Sc4InAl2GaN8 (P2/m) by PW91 -> calculated widest gap near the Fermi level 0.859 eV, calculated gap between filled and empty levels 0.859 eV
monoclinic In3Ga3Al2N8 (Cm, No. 8) by DFT (PBE) -> calculated widest gap near the Fermi level 0.770 eV, calculated gap between filled and empty levels 0.770 eV
cubic lithium bismuthide, In atom occupying a Li lattice site (next to 4 Bi and 4 Li), 2.08% In-doped by HSEsol -> calculated widest gap near the Fermi level 0.378 eV, net spin moment of the cell 0.000 μB, largest spin moment on one atom 0.000 μB; vs experimental value: undoped Li3Bi (Fm-3m): band gap = 0.7 eV (thermal gap)
monoclinic Cu3TeS3Cl (Cm, No. 8), +0.5% biaxial strain in the (11-20) plane by DFT (r2SCAN) -> calculated widest gap near the Fermi level 0.874 eV, calculated gap between filled and empty levels 0.874 eV